PBEsol + a Boltzmann size-effect model predicts that NbAu2 (P6/mmm, No. 191) ((10-11) single crystal, in-plane transport perpendicular to [-12-10], fully diffuse surface scattering (p = 0)) (remark: not checked against measurements; its bulk resistivity comes from a calculation that missed its lab check; the phonons aren't converged; the lattice has imaginary phonons at 295 K in one or more functionals) has a line resistivity at 295 K (5 nm CD, aspect ratio 1) of 70.8 μΩ cm, a line resistivity at 295 K (10 nm CD, aspect ratio 1) of 44.4 μΩ cm and a line resistivity at 295 K (20 nm CD, aspect ratio 1) of 31.3 μΩ cm.

r2SCAN + a Boltzmann size-effect model gives MgIn3 (Pm-3m, No. 221) ((001) single crystal, in-plane transport perpendicular to [100], fully diffuse surface scattering (p = 0)) (remark: not checked against measurements; its bulk resistivity comes from a calculation that missed its lab check) a line resistivity at 295 K (5 nm CD, aspect ratio 1) of 27.5 μΩ cm, a line resistivity at 295 K (10 nm CD, aspect ratio 1) of 17.5 μΩ cm and a line resistivity at 295 K (20 nm CD, aspect ratio 1) of 12.5 μΩ cm.

RPBE + a Boltzmann size-effect model gives CaPd5 (P6/mmm, No. 191) (single-crystalline, specularity parameter p = 0, average over crystal orientations) (remark: not checked against measurements; its bulk resistivity comes from a calculation that missed its lab check) a line resistivity at 295 K (5 nm CD, aspect ratio 1) of 44.0 μΩ cm, a line resistivity at 295 K (10 nm CD, aspect ratio 1) of 32.5 μΩ cm, a line resistivity at 295 K (20 nm CD, aspect ratio 1) of 26.8 μΩ cm and a line resistivity at 295 K (50 nm CD, aspect ratio 1) of 23.5 μΩ cm.

r2SCAN + a Boltzmann size-effect model gives full-Heusler LiIrGa2 (single-crystalline, specularity parameter p = 0, average over crystal orientations) (remark: not checked against measurements; its bulk resistivity comes from a calculation that missed its lab check) a line resistivity at 295 K (5 nm CD, aspect ratio 1) of 33.8 μΩ cm, a line resistivity at 295 K (10 nm CD, aspect ratio 1) of 25.4 μΩ cm, a line resistivity at 295 K (20 nm CD, aspect ratio 1) of 21.3 μΩ cm and a line resistivity at 295 K (50 nm CD, aspect ratio 1) of 19.0 μΩ cm.

r2SCAN + a Boltzmann size-effect model predicts that NiAs-type IrSn (P63/mmc, No. 194) (monocrystalline with (10-10) top facet, current flow along [-12-10], zero surface specularity) (remark: not checked against measurements; its bulk resistivity comes from a calculation that missed its lab check) has a line resistivity at 295 K (5 nm CD, aspect ratio 1) of 29.5 μΩ cm, a line resistivity at 295 K (10 nm CD, aspect ratio 1) of 18.5 μΩ cm and a line resistivity at 295 K (20 nm CD, aspect ratio 1) of 13.0 μΩ cm.

r2SCAN + a Boltzmann size-effect model predicts that CsCl-type LuPd (Pm-3m, No. 221) ((001) single crystal, in-plane transport perpendicular to [100], fully diffuse surface scattering (p = 0)) (remark: not checked against measurements; its bulk resistivity comes from a calculation that missed its lab check) has a line resistivity at 295 K (5 nm CD, aspect ratio 1) of 17.3 μΩ cm, a line resistivity at 295 K (10 nm CD, aspect ratio 1) of 12.7 μΩ cm and a line resistivity at 295 K (20 nm CD, aspect ratio 1) of 10.2 μΩ cm.

r2SCAN with spin–orbit coupling + a Boltzmann size-effect model gives Li2AgIn (F-43m, No. 216) (single-crystalline, specularity parameter p = 0, average over crystal orientations) (remark: not checked against measurements; its bulk resistivity comes from a calculation that missed its lab check) a line resistivity at 295 K (5 nm CD, aspect ratio 1) of 27.0 μΩ cm, a line resistivity at 295 K (10 nm CD, aspect ratio 1) of 17.4 μΩ cm, a line resistivity at 295 K (20 nm CD, aspect ratio 1) of 12.5 μΩ cm and a line resistivity at 295 K (50 nm CD, aspect ratio 1) of 9.69 μΩ cm.

r2SCAN + a Boltzmann size-effect model gives D022 Al3Nb (D0_22 structure, (100) single crystal, transport along [010], fully diffuse surface scattering (p = 0)) (remark: not checked against measurements; its bulk resistivity comes from a calculation that missed its lab check) a line resistivity at 295 K (5 nm CD, aspect ratio 1) of 175 μΩ cm, a line resistivity at 295 K (10 nm CD, aspect ratio 1) of 103 μΩ cm and a line resistivity at 295 K (20 nm CD, aspect ratio 1) of 65.5 μΩ cm.

r2SCAN + a Boltzmann size-effect model predicts that ZrSi2 (Cmcm) ((101) top surface, current along [10-1], single crystal with fully diffuse surfaces) (remark: not checked against measurements; its bulk resistivity comes from a calculation that missed its lab check) has a line resistivity at 295 K (5 nm CD, aspect ratio 1) of 39.8 μΩ cm, a line resistivity at 295 K (10 nm CD, aspect ratio 1) of 26.6 μΩ cm and a line resistivity at 295 K (20 nm CD, aspect ratio 1) of 19.8 μΩ cm.

r2SCAN with spin–orbit coupling + a Boltzmann size-effect model gives Ti2InC MAX phase (single-crystalline, specularity parameter p = 0, average over crystal orientations) (remark: not checked against measurements; its bulk resistivity comes from a calculation that missed its lab check) a line resistivity at 295 K (5 nm CD, aspect ratio 1) of 102 μΩ cm, a line resistivity at 295 K (10 nm CD, aspect ratio 1) of 60.9 μΩ cm, a line resistivity at 295 K (20 nm CD, aspect ratio 1) of 40.1 μΩ cm and a line resistivity at 295 K (50 nm CD, aspect ratio 1) of 27.8 μΩ cm.

r2SCAN + a Boltzmann size-effect model predicts that fcc Ir ((001) single crystal, in-plane transport perpendicular to [110], fully diffuse surface scattering (p = 0)) (remark: not checked against measurements) has a line resistivity at 295 K (5 nm CD, aspect ratio 1) of 10.3 μΩ cm, a line resistivity at 295 K (10 nm CD, aspect ratio 1) of 7.61 μΩ cm and a line resistivity at 295 K (20 nm CD, aspect ratio 1) of 6.15 μΩ cm.

r2SCAN + a Boltzmann size-effect model predicts that Cu2HfIn (Fm-3m, No. 225) ((001) single crystal, in-plane transport perpendicular to [110], fully diffuse surface scattering (p = 0)) (remark: not checked against measurements; its bulk resistivity comes from a calculation that missed its lab check) has a line resistivity at 295 K (5 nm CD, aspect ratio 1) of 40.5 μΩ cm, a line resistivity at 295 K (10 nm CD, aspect ratio 1) of 25.8 μΩ cm and a line resistivity at 295 K (20 nm CD, aspect ratio 1) of 18.8 μΩ cm.